rev-vdW-DF2 run on substitutional Hf at the Mo site 1.7 Å below the Si-terminated (10-11) surface of hexagonal MoSi2 (remark: this method missed its lab check on pure metals) finished: substitution energy of Hf for Mo relative to bulk Hf and bulk Mo = -0.41 eV, seg. energy (ref. like site at depth 4.6 Å, negative favors this site) = -0.57 eV
r2SCAN run on 4H-SiC (space group P63mc), interstitial B, net spin 1 μB at charge +2 and 0 μB at charge +1 finished: total mass-weighted distortion ΔQ (+2/+1) = 1.02 amu^½ Å, maximum atomic displacement between charge states +2 and +1 = 0.18 angstrom
r²SCAN ΔSCF run on amorphous In-Ga-Zn oxide (In:Ga:Zn = 2:1:2), Ga atom (neighbours O at 1.83, 1.84, 1.85 and 1.97 Å; nearest metal In at 2.90 Å), defect-free, quenched sample 3 (remark: not checked against measurements; a learned potential made the glass) finished: Ga 2p BE shift vs. mean Ga BE of the defect-free film = -0.18 eV
r2SCAN run on amorphous In-Zn mixed oxide with a molar In-to-Zn ratio of 5:1, O atom (bonded to 4 In at 2.17 to 2.28 Å), pristine, quenched model 1 (remark: such values missed their lab check; a learned potential made the glass) finished: ¹⁷O quadrupole coupling constant (C_Q) = 2.93 MHz, asymmetry η_Q of the quadrupole coupling tensor = 0.57